First-principles data

With r2SCAN+rVV10, we obtain for PdLa2BaO5 [P4/mbm, No. 127] a magnetic moment of 0.00 μB per atom.
Calculations on RbOH·2H2O [I4mm, No. 107] with r2SCAN+rVV10 yield a modulus of volume elasticity of 26 GPa, a G of 10 GPa and a Young's modulus of 26 GPa.
With HSE06 hybrid DFT, we obtain for NbNaSe2 [P63/mmc, No. 194] a calculated electronic band gap of 1.01 eV.
With r2SCAN meta-GGA, we obtain for corundum-type Co2O3 a bulk modulus of 282 GPa.
With PBEsol+DMFT at 600 K, paramagnetic, we obtain for AlCrO3 [C2/m] (double counting: following, kelvin: 600) an Eg (DMFT, paramagnetic) of 2.5 eV, a largest long-lived local moment along one axis in paramagnetic DMFT of 2.9 μB and a largest equal-time local moment ⟨m_z²⟩^(1/2) from dynamical mean-field theory (DMFT) of 3.08 μB.
Calculations on MgCu2SiTe4 [I-42m, No. 121] (pair: Cu Mg) with a learned potential yield a minimum energy cost of exchanging two atoms (MLIP) of 0.33 eV and a ΔE of the lowest-energy competing ordering in a small cell (machine-learning potential) of 13 meV/atom.
With r2SCAN+rVV10, we obtain for Sr2SbTeI5 [C2/m, No. 12] an E_form of -1.36 eV per atom.
With r2SCAN+U, we obtain for MnAgF3 [R3m, No. 160] an E_form of -2.17 eV per atom.